DFT results

amorphous phase of In-Ga-Zn-O with 2:1:3 cation stoichiometry, 36 Zn atoms, no defects, quench #4
functional: HSE06 on r2SCAN geometries
remark: such values missed their lab check; a learned potential made the glass
site-averaged absolute value of C_Q for ⁶⁷Zn (all Zn sites): 19.5 MHz
mean absolute ⁶⁷Zn C_Q of the 28 ZnO4 sites: 19.8 MHz
mean absolute ⁶⁷Zn C_Q of the 8 ZnO5 sites: 18.4 MHz

amorphous phase of In-Ga-Zn-O with 3:1:1 cation stoichiometry, 14 Zn atoms, no defects, quench #5
functional: HSE06 on r2SCAN geometries
remark: such values missed their lab check; a learned potential made the glass
site-averaged absolute value of C_Q for ⁶⁷Zn (all Zn sites): 25.2 MHz
mean absolute ⁶⁷Zn C_Q of the 12 ZnO4 sites: 20.8 MHz